Simulation summary

Task: estimate the DFT (PBEsol) result for 2H-SiC in P6_3mc, hexagonal (-2.4% uniaxial strain parallel to [0001]).
Answer: energy relative to the unstrained cell 10.25 meV/atom and uniaxial stress, positive in tension -13.22 GPa

Task: estimate the CHGNet 0.3.0 (machine-learned potential) result for delafossite InAgO2 (+1% (0001) biaxial strain, out-of-plane dimension fixed).
Answer: energy relative to the unstrained cell 1.847 meV/atom and mean in-plane stress, positive in tension 1.887 GPa

Task: estimate the optB88-vdW result for γ-AlTi in P4/mmm, tetragonal (under biaxial strain of -3% in the (001) plane) (remark: doubtful).
Answer: energy relative to the unstrained cell 15.34 meV/atom

Q: What does GFN1-xTB (tight binding) give for w-BN in P6_3mc, hexagonal (under +3% shear between [1-100] and [0001])?
A: The energy relative to the unstrained cell is 5.117 meV/atom and the shear stress is 9.246 GPa.

Q: What does MEAM (force field) give for AlN (under biaxial strain of -1.2% in the (0001) plane)?
A: The energy relative to the unstrained cell is 3.412 meV/atom and the mean in-plane stress, positive in tension is -4.485 GPa.

Q: What does GFN1-xTB (tight binding) give for graphite (C) in P6_3/mmc, hexagonal (under biaxial strain of -1% in the (0001) plane)?
A: The energy relative to the unstrained cell is 8.266 meV/atom and the mean in-plane stress, positive in tension is -15.86 GPa.

Task: estimate the DFT (PBEsol) result for Ga2AlBN4 in P-42m (+2.25% biaxial strain in the (001) plane, other dimensions held).
Answer: energy relative to the unstrained cell 14.10 meV/atom and mean in-plane stress, positive in tension 10.62 GPa

Q: What does PW91 give for Mg2Si in Fm-3m, cubic (ε = +3% along [001], all other strain components zero)?
A: The energy relative to the unstrained cell is 6.758 meV/atom and the uniaxial stress, positive in tension is 3.307 GPa.

Q: What does PET-OMat-S (machine-learned potential) give for α-B (under biaxial strain of -2% in the (0001) plane)?
A: The energy relative to the unstrained cell is 10.11 meV/atom and the mean in-plane stress, positive in tension is -11.59 GPa.

Q: What does bond-order (force field) give for GaAs (+1.2% uniaxial strain parallel to [110])?
A: The energy relative to the unstrained cell is 1.087 meV/atom and the uniaxial stress, positive in tension is 1.279 GPa.

Task: estimate the GFN1-xTB (tight binding) result for GaP (under biaxial strain of +2.4% in the (001) plane).
Answer: energy relative to the unstrained cell 8.178 meV/atom and mean in-plane stress, positive in tension 2.381 GPa

Task: estimate the DFT (PBE) result for CaF2-type Ga2Pt (under biaxial strain of -3% in the (110) plane) (remark: doubtful).
Answer: energy relative to the unstrained cell 13.90 meV/atom

Task: estimate the DFT (PBE) result for zinc-blende BeSe in F-43m (-1.2% uniaxial strain along [110]).
Answer: energy relative to the unstrained cell 1.086 meV/atom and uniaxial stress, positive in tension -1.700 GPa

Q: What does DFT (PBEsol) give for wurtzite ZnTe in P6_3mc, hexagonal (+1.6% uniaxial strain parallel to [0001])?
A: The energy relative to the unstrained cell is 1.728 meV/atom and the uniaxial stress, positive in tension is 1.406 GPa.

Task: estimate the MACE-MPA-0 (machine-learned potential) result for AlB2-type YB2 (under biaxial strain of -3.6% in the (0001) plane).
Answer: energy relative to the unstrained cell 39.29 meV/atom and mean in-plane stress, positive in tension -15.11 GPa

Q: What does GFN1-xTB (tight binding) give for wurtzite GaN in P63mc (+0.8% biaxial strain in the (11-20) plane)?
A: The energy relative to the unstrained cell is 1.021 meV/atom and the mean in-plane stress, positive in tension is 1.561 GPa.